Calculated properties

LAK on r2SCAN geometries predicts that an O atom (bonded to 1 In and 2 Ga; 3.55 Å from the defect) at an O vacancy holding one H (charge +1; as H on metal; the missing O was bonded to 1 Ga and 3 Zn; nearest metals Zn at 1.8 Å, Zn at 1.8 Å, Zn at 2.7 Å, Zn at 2.9 Å and Ga at 2.9 Å) in a-In–Ga–Zn–O with cation ratio In:Ga:Zn = 1:3:6 (remark: such values missed their lab check; a learned potential made the glass; includes a lasting rearrangement of the glass) has a ¹⁷O QCC (C_Q) of 5.07 MHz.
DFT-r2SCAN predicts that an O atom (bonded to 1 In, 1 Ga and 2 Zn; 2.91 Å from the defect) at an O vacancy (charge 0; the missing O was bonded to 2 Ga and 1 Zn; nearest metals Ga at 0.9 Å, Ga at 2.0 Å, Zn at 2.2 Å, Zn at 2.9 Å and Ga at 3.2 Å) in a-In–Ga–Zn–O with cation ratio In:Ga:Zn = 2:3:1 (remark: such values missed their lab check; a learned potential made the glass; includes a lasting rearrangement of the glass) has a ¹⁷O QCC (C_Q) of 2.87 MHz and an electric-field-gradient (EFG) asymmetry η of 0.76.
HSE06 on r2SCAN geometries gives an O atom (bonded to 4 In; 3.32 Å from the defect) at interstitial H (charge -1; as a hydroxyl; nearest metals In at 2.7 Å, In at 2.8 Å, In at 2.8 Å, In at 3.0 Å and In at 3.0 Å) in a-In–Ga–Zn–O with cation ratio In:Ga:Zn = 10:1:1 (remark: such values missed their lab check; a learned potential made the glass; metals trap two of the electrons, and in HSE06 such forms are almost never as stable as charge +1; includes a lasting rearrangement of the glass) a ¹⁷O QCC (C_Q) of 2.92 MHz.
HSE06 on r2SCAN geometries gives an O atom (bonded to 2 In and 2 Ga; 2.64 Å from the defect) at an O vacancy holding one H (charge +1; as H on metal; the missing O was bonded to 1 In, 1 Ga and 1 Zn; nearest metals Ga at 1.8 Å, Zn at 1.9 Å, In at 2.3 Å, Ga at 3.2 Å and Ga at 3.5 Å) in a-In–Ga–Zn–O with cation ratio In:Ga:Zn = 3:2:1 (remark: such values missed their lab check; a learned potential made the glass) a ¹⁷O QCC (C_Q) of 4.43 MHz.
HSE06 on r2SCAN geometries predicts that an O atom (bonded to 1 In, 2 Ga and 1 Zn; to 2 Ga and 1 Zn without the defect; 2.54 Å from the defect) at an O vacancy (charge 0; the missing O was bonded to 1 In and 2 Ga; nearest metals Ga at 1.3 Å, In at 1.9 Å, Ga at 2.0 Å, Zn at 3.3 Å and Ga at 3.4 Å) in a-In–Ga–Zn–O with cation ratio In:Ga:Zn = 1:4:1 (remark: such values missed their lab check; a learned potential made the glass) has a ¹⁷O QCC (C_Q) of -3.63 MHz.
HSE06 on r2SCAN geometries gives an O atom (bonded to 2 Ga and 1 Zn; 3.68 Å from the defect) at interstitial H (charge -1; as a hydroxyl; nearest metals Zn at 2.3 Å, Ga at 2.3 Å, Ga at 2.4 Å, Ga at 2.7 Å and Ga at 3.0 Å) in a-Ga-Zn-O (cation ratio Ga:Zn = 5:1) (remark: such values missed their lab check; a learned potential made the glass; metals trap two of the electrons; includes a lasting rearrangement of the glass) a ¹⁷O QCC (C_Q) of 6.15 MHz.
HSE06 on r2SCAN geometries gives an O atom (bonded to 2 Ga and 1 Zn; 3.46 Å from the defect) at interstitial H (charge +1; as a hydroxyl; nearest metals Ga at 2.4 Å, Ga at 2.5 Å, In at 2.6 Å, Ga at 2.7 Å and In at 3.0 Å) in a-In–Ga–Zn–O with cation ratio In:Ga:Zn = 1:2:1 (remark: such values missed their lab check; a learned potential made the glass) a ¹⁷O QCC (C_Q) of 4.92 MHz.
HSE06 on r2SCAN geometries gives an O atom (bonded to 4 Ga; 2.93 Å from the defect) at interstitial H (charge +1; as a hydroxyl; nearest metals Ga at 2.5 Å, Ga at 2.5 Å, Ga at 2.6 Å, Ga at 2.8 Å and Ga at 2.8 Å) in Ga2O3 in the amorphous state (remark: such values missed their lab check; a learned potential made the glass) a ¹⁷O QCC (C_Q) of -1.97 MHz.
DFT-r2SCAN gives an O atom (bonded to 2 In and 1 Ga; to 1 In and 2 Ga without the defect; 3.13 Å from the defect) at an O vacancy (charge +2; the missing O was bonded to 1 In and 2 Ga; nearest metals In at 2.1 Å, Ga at 2.2 Å, Ga at 2.4 Å, Ga at 3.0 Å and Ga at 3.7 Å) in a-In-Ga-O (cation ratio In:Ga = 1:2) (remark: such values missed their lab check; a learned potential made the glass; includes a lasting rearrangement of the glass) a ¹⁷O QCC (C_Q) of 1.97 MHz and an electric-field-gradient (EFG) asymmetry η of 0.78.
HSE06 on r2SCAN geometries predicts that an O atom (bonded to 3 In; 3.88 Å from the defect) at two interstitial H from a split H2 (charge 0; as one H on metal and a hydroxyl; the metals nearest to either H are In at 1.8 Å, Zn at 2.3 Å, Zn at 2.4 Å, In at 2.8 Å and In at 2.8 Å) in amorphous In-Zn oxide (In:Zn = 5:1) (remark: such values missed their lab check; a learned potential made the glass) has a ¹⁷O QCC (C_Q) of 5.83 MHz.
HSE06 on r2SCAN geometries gives an O atom (bonded to 1 Ga and 2 Zn; 2.88 Å from the defect) at an O vacancy holding one H (charge -1; as H on metal; the missing O was bonded to 3 Ga; nearest metals Ga at 1.5 Å, Ga at 1.9 Å, Ga at 2.0 Å, Zn at 2.5 Å and Zn at 3.4 Å) in a-Ga-Zn-O (cation ratio Ga:Zn = 1:2) (remark: such values missed their lab check; a learned potential made the glass; it may ionize in a larger cell; metals trap two of the electrons, and in HSE06 such forms are almost never as stable as charge +1) a ¹⁷O QCC (C_Q) of 4.12 MHz.
LAK on r2SCAN geometries predicts that an O atom (bonded to 1 Ga and 2 Zn; 3.28 Å from the defect) at an O vacancy holding one H (charge +1; as H on metal; the missing O was bonded to 1 Ga and 3 Zn; nearest metals Zn at 1.9 Å, Zn at 1.9 Å, Ga at 2.0 Å, Zn at 2.4 Å and Zn at 3.7 Å) in amorphous Ga-Zn oxide (Ga:Zn = 1:1) (remark: such values missed their lab check; a learned potential made the glass) has a ¹⁷O QCC (C_Q) of 2.47 MHz.
DFT-r2SCAN predicts that an O atom (bonded to 2 Ga and 1 Zn; 3.21 Å from the defect) at an O vacancy (charge +2; the missing O was bonded to 2 Ga and 1 Zn; nearest metals Ga at 2.1 Å, Zn at 2.1 Å, Ga at 2.5 Å, Zn at 2.8 Å and Ga at 3.1 Å) in amorphous Ga-Zn oxide (Ga:Zn = 2:1) (remark: such values missed their lab check; a learned potential made the glass; includes a lasting rearrangement of the glass) has a ¹⁷O QCC (C_Q) of 5.18 MHz and an electric-field-gradient (EFG) asymmetry η of 0.76.
HSE06 on r2SCAN geometries predicts that an O atom (bonded to 3 In and 1 Zn; 2.96 Å from the defect) at an O vacancy (charge 0; the missing O was bonded to 3 In and 2 Zn; nearest metals In at 1.5 Å, In at 2.3 Å, In at 2.4 Å, Zn at 2.4 Å and Zn at 2.5 Å) in amorphous In-Ga-Zn oxide (In:Ga:Zn = 4:1:1) (remark: such values missed their lab check; a learned potential made the glass) has a ¹⁷O QCC (C_Q) of -2.12 MHz.
LAK on r2SCAN geometries gives an O atom (bonded to 1 In and 2 Ga; 3.81 Å from the defect) at interstitial H (charge -1; as a hydroxyl; nearest metals Ga at 2.4 Å, In at 2.5 Å, In at 2.6 Å, Ga at 2.9 Å and In at 3.1 Å) in a-In–Ga–Zn–O with cation ratio In:Ga:Zn = 3:1:1 (remark: such values missed their lab check; a learned potential made the glass; it may ionize in a larger cell; metals trap two of the electrons, and in HSE06 such forms are almost never as stable as charge +1; includes a lasting rearrangement of the glass) a ¹⁷O QCC (C_Q) of 5.24 MHz.
DFT-r2SCAN gives an O atom (bonded to 2 Ga and 1 Zn at 1.83 to 2.01 Å) in a-Ga-Zn-O (cation ratio Ga:Zn = 1:5) (pristine structure from quench run 4) (remark: such values missed their lab check; a learned potential made the glass) a ¹⁷O QCC (C_Q) of 5.03 MHz and an electric-field-gradient (EFG) asymmetry η of 0.72.
HSE06 on r2SCAN geometries predicts that an O atom (bonded to 4 In; 2.38 Å from the defect) at interstitial H (charge -1; as a hydroxyl; nearest metals In at 2.5 Å, In at 2.6 Å, In at 2.8 Å, In at 2.9 Å and In at 3.3 Å) in a-In-Zn-O (cation ratio In:Zn = 1:2) (remark: such values missed their lab check; a learned potential made the glass; metals trap two of the electrons, and in HSE06 such forms are almost never as stable as charge +1; includes a lasting rearrangement of the glass) has a ¹⁷O QCC (C_Q) of 1.93 MHz.
DFT-r2SCAN predicts that an O atom (bonded to 1 In and 2 Ga; 3.18 Å from the defect) at an O vacancy with one H 3.3 Å away (charge -1; as H on metal; the missing O was bonded to 1 In and 2 Ga; the metals nearest to the vacant site are In at 1.5 Å, Ga at 1.7 Å, Ga at 2.7 Å, Ga at 3.5 Å and In at 3.7 Å) in amorphous In-Ga oxide (In:Ga = 1:1) (remark: such values missed their lab check; a learned potential made the glass; metals trap two of the electrons, and in HSE06 such forms are almost never as stable as charge +1) has a ¹⁷O QCC (C_Q) of 4.25 MHz and an electric-field-gradient (EFG) asymmetry η of 0.78.
LAK on r2SCAN geometries predicts that an O atom (bonded to 1 In and 2 Ga; 3.19 Å from the defect) at an O vacancy (charge 0; the missing O was bonded to 3 Ga; nearest metals Ga at 1.5 Å, Ga at 1.7 Å, Ga at 1.9 Å, Ga at 3.6 Å and Ga at 3.6 Å) in a-In-Ga-O (cation ratio In:Ga = 1:5) (remark: such values missed their lab check; a learned potential made the glass) has a ¹⁷O QCC (C_Q) of 4.98 MHz.
HSE06 on r2SCAN geometries predicts that an O atom (bonded to 2 In, 1 Ga and 1 Zn; 3.29 Å from the defect) at an O vacancy with one H 2.3 Å away (charge -1; as H on metal; the missing O was bonded to 2 In and 2 Zn; the metals nearest to the vacant site are Zn at 1.6 Å, In at 1.8 Å, Zn at 1.9 Å, In at 2.3 Å and Ga at 3.4 Å) in melt-quenched amorphous InGaZnO4 (quench rate 270 K/ps) (remark: such values missed their lab check; a learned potential made the glass; it may ionize in a larger cell; metals trap two of the electrons, and in HSE06 such forms are almost never as stable as charge +1) has a ¹⁷O QCC (C_Q) of -2.13 MHz.
LAK on r2SCAN geometries gives an O atom (bonded to 1 In and 2 Ga; 2.54 Å from the defect) at interstitial H (charge +1; as a hydroxyl; nearest metals Ga at 2.4 Å, In at 2.6 Å, Ga at 2.8 Å, Ga at 2.9 Å and In at 3.0 Å) in amorphous In-Ga oxide (In:Ga = 2:1) (remark: such values missed their lab check; a learned potential made the glass) a ¹⁷O QCC (C_Q) of 5.19 MHz.
DFT-r2SCAN gives an O atom (bonded to 3 In and 1 Zn; 3.85 Å from the defect) at interstitial H (charge +1; as a hydroxyl; nearest metals In at 2.7 Å, In at 2.8 Å, Zn at 2.8 Å, In at 2.9 Å and In at 3.1 Å) in a-In-Zn-O (cation ratio In:Zn = 2:1) (remark: such values missed their lab check; a learned potential made the glass) a ¹⁷O QCC (C_Q) of -1.21 MHz and an electric-field-gradient (EFG) asymmetry η of 0.87.
LAK on r2SCAN geometries predicts that an O atom (of a hydroxyl; neighbours Zn at 1.98 Å (which has 4 O), In at 2.17 Å (6 O), Zn at 2.19 Å (5 O); H at 1.013 Å; 1.01 Å from the defect) at interstitial H (charge +1; as a hydroxyl; nearest metals Zn at 2.4 Å, Zn at 2.5 Å, In at 2.5 Å, Ga at 2.7 Å and In at 2.7 Å) in amorphous In-Ga-Zn oxide (In:Ga:Zn = 2:1:3) (remark: such values missed their lab check; a learned potential made the glass; includes a lasting rearrangement of the glass) has a ¹⁷O QCC (C_Q) of 4.62 MHz and an electric-field-gradient (EFG) asymmetry η of 0.22.